{"formula": "MoCrC", "sg": "P2₁/c, No. 14", "xc": "r2SCAN", "N_4d(EF) of Mo in states/(eV·Mo atom)": 0.64, "N_3d(EF) of Cr in states/(eV·Cr atom)": 1.07, "N_2p(EF) of C in states/(eV·C atom)": 0.14}